DFT results

Calculations on Ti3ZrS3Se5 (space group Cm) with DFT (r2SCAN) (remark: doubtful: the average over energy may be far from the value at the Fermi level itself, and can even change the other way) yield a density of states within about 0.4 eV of the Fermi level of 0.234 states/eV per atom.

Calculations on WSb2 (space group Pnnm) with DFT-PBEsol yield a density of states within about 0.4 eV of the Fermi level of 0.748 states/eV per atom.

Calculations on CoIn2 (space group Fddd) with vdW-DF-cx yield a density of states within about 0.4 eV of the Fermi level of 0.935 states/eV per atom.

With DFT (r2SCAN), we obtain for Sr3LiPd3 (space group Cmcm) (shear strain of +5.4% between the [010] and [100] directions) a density of states within about 0.4 eV of the Fermi level of 0.406 states/eV per atom, an energy relative to the unstrained cell of 5.209 meV/atom and a shear stress of 1.217 GPa.

With r²SCAN+rVV10, we obtain for Mo2Re2S3Te5 (space group P3m1) (at a pressure of 1.5 GPa) a density of states within about 0.4 eV of the Fermi level of 0.372 states/eV per atom, a spin polarisation near the Fermi level of 24.15 % and a largest spin moment on one atom of 0.681 μB.

Calculations on Mn5Co6Si (space group Immm) (+3% biaxial strain in the (001) plane) with DFT-PBEsol (remark: doubtful) yield a density of states within about 0.4 eV of the Fermi level of 0.732 states/eV per atom and an energy relative to the unstrained cell of 25.50 meV/atom.

With BEEF-vdW, we obtain for Co5Cu7 (space group Cmmm) a density of states within about 0.4 eV of the Fermi level of 0.860 states/eV per atom, a spin polarisation near the Fermi level of -62.22 % and a largest spin moment on one atom of 1.613 μB.

Calculations on Sn3Si3P8 (space group Pm) with TASK yield a density of states within about 0.4 eV of the Fermi level of 0.091 states/eV per atom.

With HSEsol, we obtain for Hf6Zn4InPb (space group I4/mmm) (+3% (001) biaxial strain, out-of-plane dimension fixed) a density of states within about 0.4 eV of the Fermi level of 0.583 states/eV per atom.

With DFT-PBEsol, we obtain for NaLuTe2 (space group P3m1) (P3m1 order with 25% unlike pairs) a density of states within about 0.4 eV of the Fermi level of 0.394 states/eV per atom and an energy relative to the P63/mmc order of 264.2 meV/atom.

With DFT (r2SCAN), we obtain for CuRuAl12 (space group R-3) a density of states within about 0.4 eV of the Fermi level of 0.328 states/eV per atom.

With PBEsol+U, we obtain for MnPbSb2O8 (space group Cmmm) a density of states within about 0.4 eV of the Fermi level of 0.185 states/eV per atom, a spin polarisation near the Fermi level of 20.91 % and a largest spin moment on one atom of 3.883 μB.

With mBEEF, we obtain for LaTeO (space group Cmce) (+0.5% biaxial strain parallel to (001)) a density of states within about 0.4 eV of the Fermi level of 0.180 states/eV per atom.

With DFT-PBEsol, we obtain for HfZrTi2Pd4Cu4Zn4 (space group I-42m) a density of states within about 0.4 eV of the Fermi level of 0.643 states/eV per atom.

Calculations on ZrTi7Au2Ag2 (space group I4mm) (+0.75% biaxial strain parallel to (001)) with LAK yield a density of states within about 0.4 eV of the Fermi level of 0.605 states/eV per atom.

With hybrid DFT (HSE06), we obtain for NbV2W9 (space group Immm) (shear strain of +1.8% between the [010] and [001] directions) a density of states within about 0.4 eV of the Fermi level of 0.350 states/eV per atom, an energy relative to the unstrained cell of 1.767 meV/atom and a shear stress of 2.058 GPa.

With DFT (r2SCAN), we obtain for NbMnFeGa (space group P-43m) (on the lattice of VMnFeGa) (remark: doubtful: the cells may be in different spin or electronic states, so their differences needn't come from the stated change) a density of states within about 0.4 eV of the Fermi level of 0.678 states/eV per atom, a spin polarisation near the Fermi level of -18.97 % and a largest spin moment on one atom of 2.736 μB.

With OFR2, we obtain for Ge4Si5C3 (space group Cm) (at a pressure of 4 GPa) (remark: doubtful: this method may have relaxed the cell to another structure than the given one) a density of states within about 0.4 eV of the Fermi level of 0.261 states/eV per atom.

With optB88-vdW, we obtain for RuPt (space group Pmma) (in the FePt lattice) a density of states within about 0.4 eV of the Fermi level of 1.336 states/eV per atom.

With DFT-PBEsol, we obtain for CdPtSi (space group Pnma) (in the MgPtSi lattice) a density of states within about 0.4 eV of the Fermi level of 0.319 states/eV per atom.

Calculations on Ti9Al3C2N (space group P-3m1) (-3.6% biaxial strain parallel to (10-10)) with rMS-RPBEl yield a density of states within about 0.4 eV of the Fermi level of 0.682 states/eV per atom.

With hybrid DFT (HSE06), we obtain for Pb2SbTe2Se (space group Pm) a density of states within about 0.4 eV of the Fermi level of 0.210 states/eV per atom.

With MGGAC, we obtain for W2Ir4CuNi (space group P4/nmm) (+3% biaxial strain parallel to (001)) a density of states within about 0.4 eV of the Fermi level of 0.573 states/eV per atom.

With DFT (r2SCAN), we obtain for NbW4CrN6 (space group P-6m2) (no spin) a density of states within about 0.4 eV of the Fermi level of 0.598 states/eV per atom.

Calculations on ScTaCo (space group P4/nbm) with hybrid DFT (HSE06) yield a density of states within about 0.4 eV of the Fermi level of 0.769 states/eV per atom.

Calculations on Ag2CrSe2F (space group Pmmn) (ferromagnetic) with mBEEF yield a density of states within about 0.4 eV of the Fermi level of 0.067 states/eV per atom, a spin polarisation near the Fermi level of 81.94 % and a largest spin moment on one atom of 3.196 μB.

Calculations on Ba2Mg6PbSi2 (space group Cm) with BLYP yield a density of states within about 0.4 eV of the Fermi level of 0.371 states/eV per atom.

With DFT-PBEsol, we obtain for CaCdCu4O6 (space group Pmm2) a density of states within about 0.4 eV of the Fermi level of 0.285 states/eV per atom.

Calculations on InGaAlTe4 (space group P-4) (ordered, space group P-4, 67% unlike pairs) with vdW-DF2 yield a density of states within about 0.4 eV of the Fermi level of 0.318 states/eV per atom.

With DFT (r2SCAN), we obtain for HfTiAsSb (space group P3m1) (ordered, space group P3m1, 12% unlike pairs) a density of states within about 0.4 eV of the Fermi level of 0.554 states/eV per atom and an energy relative to the P63mc order of -57.11 meV/atom.

With DFT-PBEsol, we obtain for Mg3Y3RhCuZn (space group P-6) a density of states within about 0.4 eV of the Fermi level of 0.762 states/eV per atom.

Calculations on HfTiNi2Cu2In2 (space group I-4) with BEEF-vdW yield a density of states within about 0.4 eV of the Fermi level of 0.594 states/eV per atom.